Simulation summary

We ran PBEsol on InLa2Ge in Fm-3m, No. 225 (remark: without LO-TO splitting) and found that its highest zone-center phonon is 122 cm⁻¹.
We ran r2SCAN+D3(BJ)-ATM on Al3In2Sc2N7 in R3m, No. 160 and found that its volume is 10.3 Å³ per atom.
We ran r2SCAN+SOC on ThLaN2I in P21/m, No. 11 and found that its formation energy is -1.94 eV per atom.
We ran GAM on NbHfSiN in R3m, No. 160 (remark: doubtful: it relaxed to a cell whose proportions differ from the given one's by over 8%) and found that its volume is 13.8 Å³ per atom.